Calculated properties

According to DFT (r2SCAN), Co4CuAl3 (R-3m) (on the lattice of Rh4CuAl3) has a DOS within ~0.2 eV of E_F of 0.643 states/eV per atom.
According to MS-PBEl, Ta2WB6 (R-3m) (+1% uniaxial strain along [11-20]) has a DOS within ~0.2 eV of E_F of 0.359 states/eV per atom, a strain energy of 1.328 meV atom⁻¹ and an axial stress under uniaxial loading (tensile positive) of 4.842 GPa.
According to SOGGA, La2MnRu3As4 (P-4m2) has a DOS within ~0.2 eV of E_F of 0.742 states/eV per atom, a spin polarization P close to the Fermi level of -8.75 % and a largest local spin magnetic moment μ_spin of 3.164 μB.
At the DFT (r2SCAN) level, La4CoAg2 (C2/m) (at 2 GPa) shows a DOS within ~0.2 eV of E_F of 0.884 states/eV per atom.
At the DFT-PBEsol level, CaPt2GeSi (P4/nmm) shows a DOS within ~0.2 eV of E_F of 0.453 states/eV per atom.
At the WC level, ordered NiSn0.25Si0.75 (Cmm2) (on the lattice of Ni4GeSi3) shows a DOS within ~0.2 eV of E_F of 0.281 states/eV per atom.
Measurements on UAs (NaCl type, Fm-3m) find an ordered moment of 2.2 μB (for U, type IA phase, below 63 K). At the hybrid DFT (HSE06) level, B2 uranium arsenide shows a DOS within ~0.2 eV of E_F of 0.492 states/eV per atom, a spin polarization P close to the Fermi level of 85.19 % and a largest local spin magnetic moment μ_spin of 2.536 μB.
According to DFT (LDA), W2Mo2CrC5 (Amm2) (-4.5% biaxial strain in the (001) plane) has a DOS within ~0.2 eV of E_F of 0.204 states/eV per atom.
According to MGGAC, RhNi2Cu5 (C2/m) has a DOS within ~0.2 eV of E_F of 0.930 states/eV per atom.
At the DFT (r2SCAN) level, Mg3Lu4Al (P4/mmm) (+1.2% biaxial strain in the (001) plane) shows a DOS within ~0.2 eV of E_F of 0.720 states/eV per atom, a strain energy of 1.335 meV atom⁻¹ and an average in-plane normal stress (+ tensile, − compressive) of 0.808 GPa.
According to TPSS, Sc3PtCu2Al3 (P-62m) has a DOS within ~0.2 eV of E_F of 0.585 states/eV per atom.
At the DFT-PBEsol level, TaRu2 (P6422) (at 6 GPa) shows a DOS within ~0.2 eV of E_F of 1.143 states/eV per atom.
According to DFT (r2SCAN), VTiCN (R3m) has a DOS within ~0.2 eV of E_F of 0.414 states/eV per atom and a mean Fermi velocity ⟨v_F⟩ of 4.343 10⁵ m/s.
At the r2SCAN+D3(BJ) level, Nb2MoTe6 (C2/m) (-0.5% biaxial strain in the (100) plane) shows a DOS within ~0.2 eV of E_F of 0.308 states/eV per atom, a strain energy of 0.492 meV atom⁻¹ and an average in-plane normal stress (+ tensile, − compressive) of -0.440 GPa.
According to r2SCAN+SOC, C54 TiGe2 (Fddd) (+1% biaxial strain in the (010) plane, other dimensions held) has a DOS within ~0.2 eV of E_F of 0.345 states/eV per atom, a strain energy of 3.592 meV atom⁻¹ and an average in-plane normal stress (+ tensile, − compressive) of 3.486 GPa.
At the mBEEF level, NiAgAs (F-43m) shows a DOS within ~0.2 eV of E_F of 0.593 states/eV per atom and a mean Fermi velocity ⟨v_F⟩ of 6.222 10⁵ m/s.
At the vdW-DF3-opt2 level, IrRu4Ni3 (P2/m) shows a DOS within ~0.2 eV of E_F of 1.296 states/eV per atom.
At the DFT-PBEsol level, ScPt5Sb (P4/mmm) (at 3 GPa) shows a DOS within ~0.2 eV of E_F of 0.156 states/eV per atom.
At the hybrid DFT (HSE06) level, Au5Cu3 (I4mm) (at 8 GPa) shows a DOS within ~0.2 eV of E_F of 0.219 states/eV per atom.
According to DFT (LDA), NiCd6 (R-3m) (on the lattice of NiAg6) has a DOS within ~0.2 eV of E_F of 0.223 states/eV per atom.
According to DFT (LDA), MoReTe4 (P-6m2) has a DOS within ~0.2 eV of E_F of 0.601 states/eV per atom.
At the DFT-PBEsol level, Pd4Cu3Ge (I4/mmm) shows a DOS within ~0.2 eV of E_F of 0.323 states/eV per atom.
According to rVV10, Pt2Se3 (R-3m) has a DOS within ~0.2 eV of E_F of 0.546 states/eV per atom, a G_VRH of 27.56 GPa, a Young's modulus (Voigt–Reuss–Hill average) of 73.16 GPa, a second-order elastic constant C11 of 123.4 GPa, a second-order elastic constant C12 of 67.29 GPa and a second-order elastic constant C13 of 50.75 GPa.
At the hybrid DFT (HSE06) level, Ga2B2As3Sb (P3m1) (+2% biaxial strain in the (10-10) plane, other dimensions held) shows a DOS within ~0.2 eV of E_F of 0.135 states/eV per atom, a strain energy of 9.075 meV atom⁻¹ and an average in-plane normal stress (+ tensile, − compressive) of 3.862 GPa.
At the TM level, Mg3RuPd2Pb3 (P-62m) (on the lattice of Mg3RuPd2Sn3) shows a DOS within ~0.2 eV of E_F of 0.469 states/eV per atom.
According to DFT (LDA), ZrSnPtSe6 (P3m1) (+1% biaxial strain in the (0001) plane) has a DOS within ~0.2 eV of E_F of 0.182 states/eV per atom, a strain energy of 1.977 meV atom⁻¹ and an average in-plane normal stress (+ tensile, − compressive) of 1.431 GPa.
At the DFT (LDA) level, Sc2SbSe (R-3m) shows a DOS within ~0.2 eV of E_F of 0.503 states/eV per atom and a mean Fermi velocity ⟨v_F⟩ of 4.795 10⁵ m/s.
At the DFT-PBEsol level, NbRuCo4 (F-43m) shows a DOS within ~0.2 eV of E_F of 1.305 states/eV per atom, a spin polarization P close to the Fermi level of -42.53 % and a largest local spin magnetic moment μ_spin of 1.416 μB.
According to DFT (r2SCAN), Au4Ge (I-42m) has a DOS within ~0.2 eV of E_F of 0.112 states/eV per atom.
At the DFT (r2SCAN) level, HfZr3N4 (C2/m) (-1.5% uniaxial strain along [100]) shows a DOS within ~0.2 eV of E_F of 0.306 states/eV per atom, a strain energy of 3.011 meV atom⁻¹ and an axial stress under uniaxial loading (tensile positive) of -5.114 GPa.
At the DFT-PBEsol level, cubic barium metaplumbate shows a DOS within ~0.2 eV of E_F of 0.387 states/eV per atom.
According to PBEsol+SOC, Mn2PbAl (P4/mmm) has a DOS within ~0.2 eV of E_F of 0.611 states/eV per atom and a largest orbital moment magnitude on any atom of 0.030 μB.